monoclinic Sn2CdHgS4 [P2/m, monoclinic] | PET-OMat-S (machine-learned potential) | cell volume per atom: 28 Å³ per atom
trigonal Co2Ag [P-3m1, trigonal] | PBEsol | density of electronic states g(E) within roughly 0.2 eV on either side of the Fermi level: 0.771 states/eV per atom | spin polarization ratio near the Fermi energy: -58.50 % | highest spin magnetic moment among all atomic sites: 1.708 μ_B
cubic Mn2CoAl [F-43m, cubic], Mn-site vanadium (next to 4 Co and 4 Mn), site fraction 1/16 | HSE06 (remark: doubtful) | theoretical energy gap between occupied and unoccupied states: 0.000 eV | net magnetic moment of the simulation cell (spin only): 62 μ_B | highest spin magnetic moment among all atomic sites: 3.841 μ_B
triclinic TiGa [P-1, triclinic] | HSE06 | density of electronic states g(E) within roughly 0.4 eV on either side of the Fermi level: 0.552 states/eV per atom
monoclinic NbTeSeI2 [C2/m, monoclinic], 2D sheet, number of layers: 1 | r2SCAN+D3(BJ) | conduction band minimum below the vacuum level: 3.8 eV
FeCo5 [P-62m], (10-10) surface, 14.8 Å film | r2SCAN | density of electronic states g(E) within roughly 0.2 eV on either side of the Fermi level: 0.931 states/eV per atom | spin polarization ratio near the Fermi energy: -72.07 % | highest spin magnetic moment among all atomic sites: 2.747 μ_B
tetragonal SrAu2Al2 [P4/nmm, tetragonal] | r2SCAN+SOC | cell volume per atom: 21 Å³ per atom
tetragonal YNi4As2 [P42/mnm, tetragonal] | PBEsol | heat of formation: -0.7 eV per atom
monoclinic Ta11Nb [C2/m, monoclinic] | r2SCAN | density of electronic states g(E) within roughly 0.4 eV on either side of the Fermi level: 1.292 states/eV per atom
double perovskite Ba2LiOsO6, S_{O} center, x_S = 16.7% | AM05 | density of electronic states g(E) within roughly 0.4 eV on either side of the Fermi level: 0.553 states/eV per atom
In2Ga3Al3P8 [Pm], Cd substituting for In (site 1 of 2), 1 in 4 | vdW-DF-cx (remark: doubtful: it includes the strain energy of another functional's geometry) | substitution energy E_sub: 0.9 eV
trigonal In6PAs4Sb [P3m1, trigonal], neutral V_{In} center (site 2 of 6), 36 atoms per supercell | r2SCAN+D3(BJ)-ATM (remark: doubtful: the moment doesn't fit the electron count, so bands are partly filled on this k-mesh) | net magnetic moment of the simulation cell (spin only): 1.666 μ_B | highest spin magnetic moment among all atomic sites: 0.325 μ_B
MgCd2HgTe4, (11-20) film, about 9 Å thick, with Se for the outermost Te | BEEF-vdW | theoretical Eg: 1.2 eV
monoclinic Cu2HgSiSSe3 (010) surface [Cm, monoclinic], 4.0 Å thick film | HSE06 | conduction band minimum below the vacuum level: 4.0 eV
rhombohedral CoPt2Ni4 (11-20) surface [R3m, rhombohedral], 5.2 Å thick film | PBEsol | surface energy per unit area: 2.4 J m⁻²
V6Ga2CN [C2/m] | mBEEF (remark: doubtful: it includes the strain energy of another functional's geometry) | heat of formation: -0.6 eV per atom